1. indium chromium niobium oxide InCrNbO7 (space group #29): r²SCAN clamped-ion permittivity ε∞ computed with the r2SCAN functional 4.48
2. WTeS (space group Pnnm): r²SCAN clamped-ion permittivity ε∞ computed with the r2SCAN functional 13.03
3. inverse spinel magnesium orthotitanate (space group #74): r²SCAN clamped-ion permittivity ε∞ computed with the r2SCAN functional 3.87
4. sodium gallium fluoride Na2GaF5 (space group #63): r²SCAN clamped-ion permittivity ε∞ computed with the r2SCAN functional 1.81
5. CuGa2PN4 (space group #31): r²SCAN clamped-ion permittivity ε∞ computed with the r2SCAN functional 5.58
6. tristrontium tungstate (space group #148): r²SCAN clamped-ion permittivity ε∞ computed with the r2SCAN functional 3.62
7. sodium titanium sulfide NaTiS4 (space group #15): r²SCAN clamped-ion permittivity ε∞ computed with the r2SCAN functional 6.67
8. magnesium zinc oxide Mg2ZnO3 (space group #123): r²SCAN clamped-ion permittivity ε∞ computed with the r2SCAN functional 3.57
9. Lu2MoO6 (space group C2/c): r²SCAN clamped-ion permittivity ε∞ computed with the r2SCAN functional 4.58
10. LaCdPSe (space group #156): r²SCAN clamped-ion permittivity ε∞ computed with the r2SCAN functional 8.53
11. CuInSi4P4 (space group #1): r²SCAN clamped-ion permittivity ε∞ computed with the r2SCAN functional 12.01
12. Ag2HgGeS4 (space group #7): r²SCAN clamped-ion permittivity ε∞ computed with the r2SCAN functional 7.34
13. aluminum tungsten oxide Al2WO6 (space group #162): r²SCAN clamped-ion permittivity ε∞ computed with the r2SCAN functional 4.84
14. LaCuTe2 (space group Pnma): r²SCAN clamped-ion permittivity ε∞ computed with the r2SCAN functional 11.56
15. YZnF5 (space group C2/c): r²SCAN clamped-ion permittivity ε∞ computed with the r2SCAN functional 2.21
16. double perovskite Cs2NaLuCl6: r²SCAN clamped-ion permittivity ε∞ computed with the r2SCAN functional 2.73